{"compound": "rhombohedral Pd6BiAs", "space_group": "#166", "method": "DFT (r2SCAN)", "volume [Å³ per atom]": 16}
{"compound": "rhombohedral BaSrRhGe", "space_group": "#160", "method": "PET-OMat-S (machine-learned potential)", "volume [Å³ per atom]": 36}
{"compound": "orthorhombic C2Cl4N3P", "space_group": "#63", "method": "PET-MAD-S 1.6+D3(BJ) (machine-learned potential)", "volume [Å³ per atom]": 19}
{"compound": "orthorhombic WFeB2", "space_group": "#62", "system": "+2% uniaxial strain along [001]", "method": "DFT (PBEsol)", "volume [Å³ per atom]": 9}